AlZnAu$_2$Cu (P2$_1$/m) was studied in r2SCAN meta-GGA, where its D(E$_F$) with spin-orbit interaction equals 0.19 per eV per atom.
Within r2SCAN meta-GGA, ZnAuPd$_2$ (P4/mmm) is found to have a D(E$_F$) with spin-orbit interaction of 0.25 per eV per atom.
Within r2SCAN meta-GGA, Ga$_3$PtCa$_3$ (C2/m) is found to have a D(E$_F$) with spin-orbit interaction of 0.61 per eV per atom.
Within r2SCAN+rVV10, Ti$_4$CoTe$_8$ (C2/m) is found to have a D(E$_F$) with spin-orbit interaction of 0.47 per eV per atom.
Within r2SCAN meta-GGA, Zn$_8$AuCu$_4$ (I4/mmm) is found to have a D(E$_F$) with spin-orbit interaction of 0.18 per eV per atom.
Within r2SCAN meta-GGA, PtNi$_3$ (P4/mmm) is found to have a D(E$_F$) with spin-orbit interaction of 1.32 per eV per atom and an E$_{coh}$ with spin-orbit coupling of 4.73 eV per atom.
SnPbMg$_2$Li$_4$ (P-4m2) was studied in r2SCAN meta-GGA, where its D(E$_F$) with spin-orbit interaction equals 0.07 per eV per atom.
Within r2SCAN meta-GGA, InZr$_4$C$_2$Te (P-6m2) is found to have a D(E$_F$) with spin-orbit interaction of 0.19 per eV per atom.
BaAu4In2 (I4/mcm) was studied in r2SCAN meta-GGA, where its D(E$_F$) with spin-orbit interaction equals 0.43 per eV per atom.
Sc3Hf4 (P63/m) was studied in r2SCAN meta-GGA, where its D(E$_F$) with spin-orbit interaction equals 1.06 per eV per atom and its E$_{coh}$ with spin-orbit coupling equals 5.15 eV per atom.
Pd$_6$MnSb (P4/mmm) was studied in r2SCAN meta-GGA, where its D(E$_F$) with spin-orbit interaction equals 0.50 per eV per atom.
Within r2SCAN meta-GGA, Sn$_3$Rh$_4$Y (R-3m) is found to have a D(E$_F$) with spin-orbit interaction of 0.43 per eV per atom.
SnAl$_6$Ga$_{12}$ (R-3m) was studied in r2SCAN meta-GGA, where its D(E$_F$) with spin-orbit interaction equals 0.34 per eV per atom.
TiCoPtAl (F-43m) was studied in r2SCAN meta-GGA, where its D(E$_F$) with spin-orbit interaction equals 0.18 per eV per atom and its E$_{coh}$ with spin-orbit coupling equals 5.38 eV per atom.
Within r2SCAN+rVV10, Tl8HgO4 (C2/m) is found to have a D(E$_F$) with spin-orbit interaction of 0.015 per eV per atom.
Within r2SCAN meta-GGA, WCr2Al (Fm-3m) is found to have a D(E$_F$) with spin-orbit interaction of 0.09 per eV per atom and an E$_{coh}$ with spin-orbit coupling of 4.59 eV per atom.
Within r2SCAN meta-GGA, Co$_{10}$HfY (Pmmm) is found to have a D(E$_F$) with spin-orbit interaction of 0.77 per eV per atom and an E$_{coh}$ with spin-orbit coupling of 4.78 eV per atom.
BiGa$_2$La (P4/mmm) was studied in r2SCAN+rVV10, where its D(E$_F$) with spin-orbit interaction equals 0.29 per eV per atom.
GaLa$_4$SbN (Cmcm) was studied in r2SCAN+rVV10, where its D(E$_F$) with spin-orbit interaction equals 0.71 per eV per atom.
BaAu3Si (R3m) was studied in r2SCAN meta-GGA, where its D(E$_F$) with spin-orbit interaction equals 0.29 per eV per atom.
FeTi$_6$Sb$_2$ (P-62m) was studied in r2SCAN meta-GGA, where its D(E$_F$) with spin-orbit interaction equals 0.84 per eV per atom.
Ga$_2$Ir$_3$Ti (P4/mmm) was studied in r2SCAN meta-GGA, where its D(E$_F$) with spin-orbit interaction equals 0.31 per eV per atom.
SnZn$_6$Ag$_6$ (Immm) was studied in r2SCAN meta-GGA, where its D(E$_F$) with spin-orbit interaction equals 0.25 per eV per atom.
Al$_9$Au$_4$Y$_{11}$ (Cmmm) was studied in r2SCAN meta-GGA, where its D(E$_F$) with spin-orbit interaction equals 0.50 per eV per atom.